DFT results

compound	symmetry	case	theory	remark	result
Y2BeO4	No. 62	-	HSE06	-	computed band gap 5.80 eV
MoTeSe	No. 164	-	r2SCAN+rVV10	-	modulus of rigidity (G) 32 GPa; Young's modulus E 77 GPa
ordered CdTe0.5Se0.5	No. 122	-	r2SCAN+rVV10	-	ionisation energy of a hydrogen-like donor 11.8 meV; effective Bohr radius of a hydrogenic donor 59.1 angstrom; static dielectric constant for point-charge screening 10.3
Mo4N3	No. 44	-	r2SCAN	-	Wulff shape elongation 1.05; flatness of the crystal's equilibrium form 1.01; area fraction of the dominant facet family in the Wulff shape 29.4 %; mean surface energy of the equilibrium morphology 2.47 J/m2; 5 nm particle formation energy -0.252 eV per atom; equilibrium crystal shape (ECS) sphericity Ψ 0.95
TlNiS	No. 88	-	LDA	-	formation energy per atom -0.33 eV per atom
Gd2Zr2O7	Fd-3m	(100) surface	HSE06, as a correction to r2SCAN+rVV10	a learned potential puts a cut that couldn't be used 0.79 J/m² lower	ionisation energy calculated with HSE06 3.30 eV; EA (HSE06) -1.25 eV
Ba2PdAl	No. 160	-	r2SCAN+rVV10	-	V/N 38.2 Å^3/atom
Hf2CBi	No. 194	(0001) face	RPBE	-	Ead of N using RPBE -2.44 eV